Formula & Case & Theory & Remark & Surface energy (mean of both faces, relative to the crystal and free H2O at 0 K) [J/m²] \\
\hline
a free-standing (101) film of 8 cation layers cut from non-polar orthorhombic (Pbcn) Hf0.5Zr0.5O2 & indexed on a 4.9 × 5.7 × 5.2 Å cell, Hf and Zr in alternate planes, with 2 H2O taken up on each face per 41 Å² cell & r²SCAN on r²SCAN+rVV10 geometries & the same calculation in r2SCAN+rVV10 missed its lab check; it may have no barrier to the lower form; only metastable & 0.28 \\